We ran HSEsol on Zr2InN MAX phase and found that its electronic DOS in a window of about ±0.4 eV centered on the Fermi energy is 0.305 states/eV per atom. We ran hybrid DFT (HSE06) on a neutral native scandium interstitial in Sc6As3PS2 (C2/m, #12) (calculated in a cell of 36 atoms) and found that its electronic DOS in a window of about ±0.4 eV centered on the Fermi energy is 0.332 states/eV per atom. We ran r2SCAN+D3(BJ) on bromine on the selenium site (site 1 of 8) in Hf3Ta2S2Se8 (P1, #1) (on 1 of 16 sublattice sites) and found that its electronic DOS in a window of about ±0.4 eV centered on the Fermi energy is 0.228 states/eV per atom. When antimony on the silicon site in TiTa2Si2 (P4/mbm, #127) (on 1 of 12 sublattice sites) is calculated with vdW-DF-cx, the electronic DOS in a window of about ±0.4 eV centered on the Fermi energy is 0.444 states/eV per atom. We ran DFT (PBEsol) on PtPdNi2 (Cm, #8) (remark: doubtful: it relaxed to a cell whose proportions differ from the given one's by over 8%) and found that its electronic DOS in a window of about ±0.4 eV centered on the Fermi energy is 1.506 states/eV per atom, its degree of spin polarisation around E_F is -57.31 % and its largest atomic spin magnetic moment is 0.808 μ_B. We ran HSE12s on a neutral ruthenium-on-rhodium antisite defect in RuRh2Ga3 (P4/mmm, #123) (calculated in a cell of 24 atoms) and found that its electronic DOS in a window of about ±0.4 eV centered on the Fermi energy is 0.210 states/eV per atom. When a neutral lead-on-uranium antisite defect in AuCu3-type UPb3 (Pm-3m, #221) (calculated in a cell of 32 atoms) is calculated with TM (remark: not the ground state), the electronic DOS in a window of about ±0.4 eV centered on the Fermi energy is 1.833 states/eV per atom, the degree of spin polarisation around E_F is 64.28 %, the total magnetization of the cell is 19.01 μ_B and the largest atomic spin magnetic moment is 2.522 μ_B. We ran DFT (PBEsol) on Mo2InGaO8 (C2) and found that its electronic DOS in a window of about ±0.4 eV centered on the Fermi energy is 0.328 states/eV per atom and its largest atomic spin magnetic moment is 0.522 μ_B.